Calculated properties

| compound | case | functional | remark | length of the hop over the barrier [Å] | largest net move of an atom of the glass in the hop over the barrier [Å] | barrier of that single hop from its shallower side (at coarser settings) [eV] | barrier of that single hop from its deeper side (at coarser settings) [eV] |
|---|---|---|---|---|---|---|---|
| amorphous InGaZnO4 | one He atom, at one cell's bottleneck, in a ring of 3 Ga, 2 In, 1 Zn and 6 O atoms, centred 1.22 Å from the nearest atom of the undisturbed glass, closest contact He to O 2.02 Å | r2SCAN+rVV10 | a learned potential made the glass; bonds of the glass change | 2.9 | 0.1 | 0.54 | 0.85 |
| methyl-terminated OSG (SiCOH) with Me/Si ≈ 0.33 (Si30C10O55H30 cell) | one Cl2 molecule, at one cell's bottleneck, centred 1.52 Å from the nearest atom of the undisturbed glass, closest contact Cl to H 2.46 Å | r2SCAN+rVV10 | the glass is a bond-switching model; a lower path may be missing | 3.1 | 2.8 | 0.13 | 0.86 |
| a-SiO2 with a low mass density | one H2 molecule, at one cell's bottleneck, in a ring of 10 Si and 10 O atoms, centred 2.84 Å from the nearest atom of the undisturbed glass, closest contact H to O 2.56 Å | r2SCAN+rVV10 | the glass is a bond-switching model; the top is approximate, as no saddle converged | 3.8 | 0.1 | 0.02 | 0.04 |
| amorphous SiBCN (hydrogen content 8 at.%, cell composition Si28B24N54C8H10) | one HF molecule, at one cell's bottleneck, in a ring of 5 Si, 4 B, 1 C and 8 N atoms, centred 1.73 Å from the nearest atom of the undisturbed glass, closest contact F to H 1.79 Å | r2SCAN+rVV10 | the glass is a bond-switching model; for the intact gas, which may also react with the glass | 2.5 | 0.3 | 0.21 | 0.21 |
| borophosphosilicate glass with three B and two P to 14 Si (modelled as Si28B6P4O75) | one He atom, at one cell's bottleneck, in a ring of 5 Si, 1 B, 1 P and 7 O atoms, centred 2.16 Å from the nearest atom of the undisturbed glass, closest contact He to O 2.31 Å | r2SCAN+rVV10 | the glass is a bond-switching model | 4.8 | 0.1 | 0.15 | 0.21 |
| amorphous Al2O3 network | one H2 molecule, at one cell's bottleneck, in a ring of 4 Al and 4 O atoms, centred 1.73 Å from the nearest atom of the undisturbed glass, closest contact H to Al 1.83 Å | r2SCAN+rVV10 | a learned potential made the glass | 5.0 | 0.1 | 2.05 | 2.19 |
| CH2-bridged OSG (SiCOH) with CH2 at 25% of the bridging sites (modeled as Si32C16O48H32) | one Cl2 molecule, at one cell's bottleneck, in a ring of 8 Si, 1 C and 7 O atoms, centred 1.45 Å from the nearest atom of the undisturbed glass, closest contact Cl to H 2.40 Å | r2SCAN+rVV10 | the glass is a bond-switching model; for the intact gas, which may also react with the glass | 2.7 | 1.6 | 0.16 | 0.59 |
| amorphous ZrO2 network | one N2 molecule, at one cell's bottleneck, in a ring of 6 Zr and 6 O atoms, centred 1.32 Å from the nearest atom of the undisturbed glass, closest contact N to O 2.09 Å | r2SCAN+rVV10 | a learned potential made the glass; bonds of the glass change; for the intact gas, which may also react with the glass; a lower path may be missing | 1.9 | 1.3 | 0.11 | 2.26 |
| amorphous Si40O70 (SiOₓ, x = 1.75) | one H2 molecule, at one cell's bottleneck, in a ring of 7 Si and 5 O atoms, centred 1.91 Å from the nearest atom of the undisturbed glass, closest contact H to O 2.19 Å | r2SCAN+rVV10 | the glass is a bond-switching model | 8.2 | 0.0 | 0.64 | 0.65 |
| amorphous Si4O5N2 | one Xe atom, at one cell's bottleneck, in a ring of 8 Si, 3 N and 5 O atoms, centred 1.74 Å from the nearest atom of the undisturbed glass, closest contact Xe to O 2.68 Å | r2SCAN+rVV10 | a learned potential made the glass | 6.7 | 0.3 | 2.12 | 2.35 |
| amorphous Nb2O5 network | one H2 molecule, at one cell's bottleneck, in a ring of 5 Nb and 5 O atoms, centred 1.75 Å from the nearest atom of the undisturbed glass, closest contact H to O 2.12 Å | r2SCAN+rVV10 | a learned potential made the glass | 3.4 | 0.3 | 0.66 | 0.71 |
| amorphous silicon oxycarbide with 9% C and no H (modelled as Si42C10O64) | one CH4 molecule, at one cell's bottleneck, in a ring of 10 Si, 1 C and 9 O atoms, centred 2.34 Å from the nearest atom of the undisturbed glass, closest contact H to O 2.04 Å | r2SCAN+rVV10 | the glass is a bond-switching model | 5.9 | 0.1 | 1.54 | 1.56 |
| amorphous Si3N4 network | one He atom, at one cell's bottleneck, in a ring of 4 Si and 4 N atoms, centred 1.39 Å from the nearest atom of the undisturbed glass, closest contact He to N 2.04 Å | r2SCAN+rVV10 | a learned potential made the glass | 3.9 | 0.2 | 0.35 | 2.11 |
| amorphous Si2N2O network | one He atom, at one cell's bottleneck, in a ring of 6 Si, 5 N and 1 O atoms, centred 1.97 Å from the nearest atom of the undisturbed glass, closest contact He to O 2.09 Å | r2SCAN+rVV10 | a learned potential made the glass | 6.5 | 0.1 | 0.46 | 0.80 |
| amorphous HfSiO4 network | one triplet O2 molecule, at one cell's bottleneck, in a ring of 3 Hf, 4 Si and 7 O atoms, centred 1.56 Å from the nearest atom of the undisturbed glass, closest contact O to O 2.44 Å | r2SCAN+rVV10 | a learned potential made the glass; the search can miss sites where the gas takes an electron or reacts | 4.5 | 0.4 | 1.02 | 1.54 |
| hydrogenated amorphous silicon carbide (a-SiC:H, 42 at.% H, Si40C44H60 cell) | one CO molecule, at one cell's bottleneck, in a ring of 9 Si and 9 C atoms, centred 1.53 Å from the nearest atom of the undisturbed glass, closest contact C to H 1.86 Å | r2SCAN+rVV10 | the glass is a bond-switching model; for the intact gas, which may also react with the glass; a lower path may be missing | 7.6 | 0.2 | 1.69 | 1.89 |
| a-SiCN:H (39 at.% H, Si36N22C28H54) | one Kr atom, at one cell's bottleneck, centred 1.09 Å from the nearest atom of the undisturbed glass, closest contact Kr to H 2.51 Å | r2SCAN+rVV10 | the glass is a bond-switching model | 4.8 | 1.9 | 0.84 | 1.06 |
| amorphous Ga2O3 network | one He atom, at one cell's bottleneck, in a ring of 5 Ga and 5 O atoms, centred 1.43 Å from the nearest atom of the undisturbed glass, closest contact He to O 2.12 Å | r2SCAN+rVV10 | a learned potential made the glass; bonds of the glass change | 3.1 | 0.3 | 0.52 | 1.11 |
| a-SiCN:H (21 at.% H, Si46N32C26H28) | one Xe atom, at one cell's bottleneck, in a ring of 11 Si, 5 C and 6 N atoms, centred 1.83 Å from the nearest atom of the undisturbed glass, closest contact Xe to H 2.49 Å | r2SCAN+rVV10 | the glass is a bond-switching model | 5.1 | 0.4 | 1.03 | 1.27 |
| porous OSG (SiCOH) with CH3/Si = 2/3 (Si27C18O45H54 cell) | one Ar atom, at one cell's bottleneck, centred 3.16 Å from the nearest atom of the undisturbed glass, closest contact Ar to H 3.19 Å | r2SCAN+rVV10 | the glass is a bond-switching model; the top is approximate, as no saddle converged | 2.2 | 0.1 | 0.00 | 0.01 |
| amorphous SiO2 containing one OH for every six silicon atoms (simulated as Si36O75H6) | one Ne atom, at one cell's bottleneck, in a ring of 7 Si and 7 O atoms, centred 2.01 Å from the nearest atom of the undisturbed glass, closest contact Ne to H 2.16 Å | r2SCAN+rVV10 | the glass is a bond-switching model | 6.0 | 0.2 | 0.58 | 0.60 |
| Si32P4O74 model of phosphosilicate glass with one phosphorus atom per eight silicon atoms | one HF molecule, at one cell's bottleneck, in a ring of 7 Si, 2 P and 9 O atoms, centred 2.3 Å from the nearest atom of the undisturbed glass, closest contact H to O 1.70 Å | r2SCAN+rVV10 | the glass is a bond-switching model | 3.8 | 0.3 | 0.13 | 0.37 |
| amorphous Al3O3N | one Ar atom, at one cell's bottleneck, in a ring of 5 Al, 1 N and 4 O atoms, centred 0.71 Å from the nearest atom of the undisturbed glass, closest contact Ar to Al 2.36 Å | r2SCAN+rVV10 | a learned potential made the glass; bonds of the glass change; one of the path's saddles is unconfirmed, so the barrier may be too low | 4.3 | 0.7 | 2.30 | 3.43 |
| amorphous SiN:H containing 20 at.% hydrogen (modeled as Si44N62H26) | one Xe atom, at one cell's bottleneck, in a ring of 9 Si and 9 N atoms, centred 1.68 Å from the nearest atom of the undisturbed glass, closest contact Xe to H 2.42 Å | r2SCAN+rVV10 | the glass is a bond-switching model | 5.0 | 0.8 | 0.27 | 3.73 |